crystal; symmetry; functional; result
RbLaIn₂Cl₆; R3; r²SCAN+rVV10; "valence-band hole effective mass within the ab plane 3.8 m_0; hole effective mass along the c axis 5.4 m_0"
BaPdThSe₃; Cmcm; r²SCAN+rVV10; "mh* along a 0.59 m_0; hole effective mass along the c axis 1.5 m_0; mh* (∥ b) 41 m_0"
LiMnScF₆; P-31c; r²SCAN+U; valence-band hole effective mass within the ab plane 45 m_0
KIn₂Br₃; I4/mmm; r²SCAN+rVV10; "valence-band hole effective mass within the ab plane 0.29 m_0; hole effective mass along the c axis 24 m_0"
FrGdSe₄; P4/nbm; r²SCAN+rVV10; valence-band hole effective mass within the ab plane 0.35 m_0
BaIn2Te2Se2; Cccm; r²SCAN+rVV10; "hole effective mass along the c axis 0.40 m_0; mh* along a 1.5 m_0; mh* (∥ b) 4.6 m_0"
AgPdInO₄; Imma; r²SCAN; "mh* along a 0.87 m_0; hole effective mass along the c axis 2.1 m_0; mh* (∥ b) 17 m_0"
PaVI₆; P-31m; r²SCAN+U+rVV10; hole effective mass along the c axis 7.3 m_0
CsSmTe2; R-3m; r²SCAN+rVV10; "valence-band hole effective mass within the ab plane 0.39 m_0; hole effective mass along the c axis 2.5 m_0"
La(SeO₃)Cl; Pnma; r²SCAN; "mh* along a 7.8 m_0; mh* (∥ b) 15 m_0; hole effective mass along the c axis 19 m_0"
SrCaTe2; P63/mmc; r²SCAN+rVV10; "valence-band hole effective mass within the ab plane 2.4 m_0; hole effective mass along the c axis 0.17 m_0"
TlV₅S₈; Cm; r²SCAN; "mh* (∥ b) 1.2 m_0; hole mass 22° off [101] 1.4 m_0; hole mass 18° off [10−1] 2.0 m_0"
Nd₂GeO₅; P2₁/c; r²SCAN; "effective hole mass along a direction tilted 7° from the c axis 3.4 m_0; mh* (∥ b) 7.6 m_0; hole effective mass at 7 degrees from the direction perpendicular to the bc plane 36 m_0"
CsSmW₂O₈; P-3m1; r²SCAN; "valence-band hole effective mass within the ab plane 5.5 m_0; hole effective mass along the c axis 5.3 m_0"
GaTaO₄; Pbcn; r²SCAN; "mh* along a 1.6 m_0; hole effective mass along the c axis 1.8 m_0; mh* (∥ b) 4.2 m_0"
Pb(SCN)₂; C2/c; r²SCAN+rVV10; "mh* (⊥ bc plane) 0.38 m_0; mh* (∥ b) 0.81 m_0; hole effective mass along the c axis 6.3 m_0"
tavorite-type Fe(SO₄)F; P-1; r²SCAN+U; "hole mass 21° off [1−1−1] 2.5 m_0; hole mass 10° off [110] 5.3 m_0; hole mass 13° off [01−1] 15 m_0"
Ca(AsF6)2; P-4m2; r²SCAN+rVV10; "valence-band hole effective mass within the ab plane 8.5 m_0; hole effective mass along the c axis 3.9 m_0"
Na2AcPuSe4; P2/m; r²SCAN+rVV10; "effective hole mass along a direction tilted 5° from the c axis 3.4 m_0; mh* (∥ b) 6.3 m_0; hole effective mass at 5 degrees from the direction perpendicular to the bc plane 20 m_0"
NaNi2RuO6; R3; r²SCAN+U; "valence-band hole effective mass within the ab plane 8.2 m_0; hole effective mass along the c axis 12 m_0"
alpha-Zn2V2O7; C2/c; r²SCAN; "effective hole mass along a direction tilted 10° from the c axis 1.0 m_0; hole effective mass at 10 degrees from the direction perpendicular to the bc plane 3.9 m_0; mh* (∥ b) 8.3 m_0"
CaEu(OH)2I2; Cm; r²SCAN; mh* (∥ b) 23 m_0
CdC₂O₄·3H₂O; P-1; r²SCAN+rVV10; "hole mass 5° off [101] 3.1 m_0; hole mass 24° off [11−1] 8.9 m_0; hole mass 17° off the (010) normal 15 m_0"
LaPtO₃; C2/m; r²SCAN; "effective hole mass along a direction tilted 4° from the c axis 1.4 m_0; mh* (∥ b) 1.9 m_0; hole effective mass at 4 degrees from the direction perpendicular to the bc plane 2.7 m_0"
LiTlHfCl₆; P-31c; r²SCAN+rVV10; "valence-band hole effective mass within the ab plane 0.98 m_0; hole effective mass along the c axis 0.59 m_0"
AuS₂Br₂; P-1; r²SCAN+rVV10; "hole mass 15° off [011] 0.31 m_0; hole mass 19° off [01−1] 2.3 m_0; hole effective mass at 14 degrees from the direction perpendicular to the bc plane 3.4 m_0"
Ca₂GdOsO₆; C2/m; r²SCAN; "hole effective mass at 5 degrees from the direction perpendicular to the bc plane 2.2 m_0; mh* (∥ b) 5.8 m_0; effective hole mass along a direction tilted 5° from the c axis 6.1 m_0"
rhombohedral alite (Ca₃SiO₅); -; r²SCAN; "valence-band hole effective mass within the ab plane 16 m_0; hole effective mass along the c axis 1.7 m_0"
Ag₂Bi₂US₆; C2/m; r²SCAN+rVV10; "hole effective mass at 9 degrees from the direction perpendicular to the bc plane 5.1 m_0; effective hole mass along a direction tilted 9° from the c axis 15 m_0; mh* (∥ b) 22 m_0"
Li₄RhOsO₆; C2; r²SCAN; "mh* (∥ b) 9.5 m_0; hole effective mass at 8 degrees from the direction perpendicular to the bc plane 12 m_0; effective hole mass along a direction tilted 8° from the c axis 28 m_0"
CsLiSnBr₆; P312; r²SCAN+rVV10; valence-band hole effective mass within the ab plane 2.9 m_0
Cs₃AcF₇; Cm; r²SCAN; "mh* along a 1.3 m_0; effective mass of holes along c* 17 m_0; mh* (∥ b) 26 m_0"